Simulation summary

[PBEsol] Cs3FeO4 (space group I4/mmm): energy of formation = -1.3 eV/atom
[HSE06] PbSnZnSe3 (space group I4mm): energy of formation = -0.5 eV/atom
[rev-vdW-DF2] Sc2GeBr2 (space group R-3m): energy of formation = -1.5 eV/atom
[SevenNet-l3i5 (machine-learned potential)] Ag2Cu2Ir3 (space group I4mm): energy of formation = 0.2 eV/atom
[WC] Pt2TiTeSe5 (space group Cm): energy of formation = -0.5 eV/atom
[PET-OMat-S (machine-learned potential)] AgAu2Ta3Zn6 (space group Cmmm): energy of formation = -0.1 eV/atom
[TM] In4Bi (space group P-3m1): energy of formation = 0.0 eV/atom
[SevenNet-0 (machine-learned potential)] FePtPd3Ni3 (space group Pmm2): energy of formation = 0.0 eV/atom
[AM05] Ga4Pd3PtSr2 (space group P-4m2) (remark: doubtful: it includes the strain energy of another functional's geometry): energy of formation = -0.7 eV/atom
[PBEsol] GePt6Ta (space group P4/mmm): energy of formation = -0.5 eV/atom
[PBEsol] BeHg3Te4 (space group I-42m): energy of formation = -0.2 eV/atom
[HSE06+D3(BJ)] HgS2V (space group Pmc2_1), spins ferromagnetic (remark: doubtful: it includes the strain energy of another functional's geometry): energy of formation = -0.8 eV/atom
[PBEsol] AlN3ScY (space group Imm2): energy of formation = -1.6 eV/atom
[RPA@r2SCAN] Ni3Ti2V (space group R-3m): energy of formation = -0.3 eV/atom
[TM] AgS4Zn2 (space group Fd-3m) (remark: doubtful: it includes the strain energy of another functional's geometry): energy of formation = -0.1 eV/atom
[AM05] Fe7O12Sr (space group Im-3) (remark: doubtful: it includes the strain energy of another functional's geometry): energy of formation = -1.3 eV/atom